Crystal  Symmetry  System  Method  Volume [Å³/atom]
Pb2AlBiO6  Fm-3m  P = 6 GPa  r²SCAN  12.4